Calculated properties

[Fe(C₅H₇O₂)(H₂O)₄]⁺ dissolved in water, octahedral, quintet, ligand bound by 2 carbonyl O; ligand, in any protonation state: acetylacetonate
functional: B3LYP-D4/C-PCM with no outer waters
shortest bond length from Fe to the ligand's carbonyl O: 2.035 Å
longest bond length from Fe to the ligand's carbonyl O: 2.040 Å
shortest bond length from Fe to water: 2.182 Å
longest bond length from Fe to water: 2.205 Å